First-principles data

HISS predicts that K2HOBr(0 1 0) surface (P21/m) (4.2 Å thin film) has an ionization potential (IP) of 6.75 eV.
r2SCAN+rVV10 predicts that the (101) surface of Rh5AgIn4 (P4/mmm) (9.4 Å film) has a surface energy γ of 2.24 J/m^2.
LDA gives Zr2TiMo3N6 (P312) a density of states within about 0.4 eV of the Fermi energy of 0.354 states/eV per atom.
SevenNet-0 (machine-learned potential) gives Cd4AlGa3As4S4 (R3m) a VRH shear modulus G of 16.54 GPa, a Hill Young's modulus E_H of 44.84 GPa, a c11 of 73.70 GPa, a c12 of 34.56 GPa, a c13 of 37.76 GPa and a c33 of 103.2 GPa.
PBEsol predicts that Ta2WMo2 (Fmm2) has a Debye temperature from elastic constants of 337.7 K.
PBEsol gives a substitutional Zr impurity at the Zn site in stannite Cu2ZnSiTe4 (site fraction 1/5) (remark: doubtful) a total magnetization of the cell of 0.493 Bohr magnetons and a largest local magnetic moment (spin contribution) of 0.209 Bohr magnetons.
r2SCAN gives Hg6Zn11FeSe18 (P31m) (remark: doubtful: the moment doesn't fit the electron count, so bands are partly filled on this k-mesh) a largest local magnetic moment (spin contribution) of 3.509 Bohr magnetons.
r2SCAN+D3(BJ)-ATM gives a neutral Pd-on-Te antisite in Cs2PdSeTe (Imm2) (35-atom host supercell, chemical potentials taken from the elemental phases) a formation energy of 2.64 eV.
r2SCAN+D3(BJ)-ATM gives HfTiCu(0 0 1) surface (P4/nmm) (10.6 Å thin film) a work function φ of 4.07 eV.
HLE16 predicts that Bi2Sb4SeTe8 (Cm) has a conduction-band effective mass of 0.17 m0.
GAM gives BeTlBr3(0 0 1) surface (C2/m) (5.4 Å thin film) (remark: doubtful: it includes the strain energy of another functional's geometry) a surface energy γ of 0.05 J/m^2.
MS-PBEl gives Y3Ag3Si2Ge (P-62m) (remark: doubtful: it includes the strain energy of another functional's geometry) a formation enthalpy of -0.67 eV/atom.
r2SCAN+SOC predicts that BaZnAlSi2(1 0 0) surface (I-4m2) (6.7 Å thin film) has a surface energy γ of 0.72 J/m^2.
PBEsol predicts that CoNi2Zn(1 1 0) surface (P4/mmm) (5.3 Å thin film) has a density of states within about 0.2 eV of the Fermi energy of 1.091 states/eV per atom, an electron spin polarization in an energy window around E_F of -61.11 % and a largest local magnetic moment (spin contribution) of 1.928 Bohr magnetons.
HSE06 gives the (010) surface of MgCoAs (Pnma) (9.8 Å film) a calculated energy band gap of 0.00 eV.
HSE12 gives a slab model of the (001) surface of TbScGe (thickness ≈ 8 Å, Y substituted for the outermost Tb) a calculated energy band gap of 0.00 eV.